Simulation summary

With SevenNet-l3i5+D3(BJ) (machine-learned potential), we obtain for NbBiNa2O6 in R3 a formation energy of -1.81 eV per atom.
With SevenNet-0 (machine-learned potential), we obtain for WMoO6 in P4212 a lowest optical phonon at the zone centre (negative if imaginary) of -185.4 cm⁻¹.
Calculations on CdNi3O4 in C2/m with PBE yield a theoretical band gap of 0.00 eV.
With PBEsol, we obtain for Nb2TaAsP2 in Cm (remark: doubtful: it includes the strain energy of another functional's geometry) a formation energy of -0.94 eV per atom.
With PBE, we obtain for K3SbTe4 in R3c (-2.4% uniaxial deformation along [11-20], cell otherwise fixed) an electron effective mass of 0.44 electron masses.
With rSCAN, we obtain for VSrKO4 in Pnma (remark: doubtful) an electron effective mass of 6.05 electron masses.
Calculations on In3Ga3As5Sb in Pm (+1.5% shear strain between [001] and [010]) with HSE06 (remark: doubtful: the gap is so narrow that the bands may be crossed or inverted) yield a theoretical smallest direct gap of 0.144 eV.
With SevenNet-l3i5+D3(BJ) (machine-learned potential), we obtain for Sc2TiGeO7 in Cmc21 a formation energy of -2.79 eV per atom.
With rev-vdW-DF2, we obtain for GaB3N4 in C2/m a volume of 10.0 Å³ per atom.
Calculations on Si5C4Ge in R3m with PW91 (remark: doubtful: it includes the strain energy of another functional's geometry) yield a formation energy of -0.03 eV per atom.
Calculations on TiGdO2S in P4/mmm with r2SCAN+rVV10 yield a largest spin moment on one atom of 6.719 μB.
When CsBr (Pm-3m) is measured, the formation enthalpy is -395 kJ/mol (298 K). Calculations on rock salt CsBr with PET-OMat-S+D3(BJ) (machine-learned potential) yield a formation energy of -2.03 eV per atom.
With rSCAN, we obtain for PbAl2SrO6 in P4/mmm a density of states within about 0.2 eV of the Fermi level of 0.521 states/eV per atom.
Calculations on Fe2PtNi in Pmmm (+3% biaxial strain in the (010) plane) with EAM (force field) yield a volume of 11.7 Å³ per atom.
With r2SCAN+rVV10, we obtain for MnSbS3 in R-3 (-1.6% biaxial strain parallel to (0001)) a hole mass (harmonic mean over directions) of 1.803 m_e and a largest spin moment on one atom of 2.941 μB.
With PET-OMAD-S (machine-learned potential), we obtain for Zn2SSe in Pmn2_1 (-0.8% biaxial strain parallel to (010)) an energy relative to the unstrained cell of 1.042 meV/atom and a mean in-plane stress, positive in tension of -1.012 GPa.
With PBEsol, we obtain for B2AlAs3 in Imm2 a theoretical band gap of 0.34 eV.
Calculations on TiCuAl4 in Cmme with PBEsol yield a volume of 15.9 Å³ per atom.
Calculations on InCuLiS3 in Imm2 with PET-OMAD-S (machine-learned potential) yield a volume of 18.3 Å³ per atom.
With LDA, we obtain for SnZnHg3Pt3 in Pmm2 a density of 16.13 g/cm³, a mean distance to the nearest neighbour of 2.726 Å, a lattice constant a of 4.228 Å, a lattice constant b of 6.189 Å, a lattice constant c of 5.394 Å and a mean distance from the Hg site to its 12 nearest neighbours of 2.947 Å.
Calculations on LiCa2BiO4 in P4/mmm with MACE-MPA-0 (machine-learned potential) (remark: without LO-TO splitting) yield a highest zone-center phonon of 527 cm⁻¹.
With GLLB-SC, we obtain for Ge3SiO8 in Immm a theoretical smallest direct gap of 4.344 eV.
Calculations on CoGe2 in Cmce with MACE-MPA-0 (machine-learned potential) yield a formation energy of -0.17 eV per atom.
With MACE-MPA-0 (machine-learned potential), we obtain for TaWMo in P3m1 a volume of 16.6 Å³ per atom.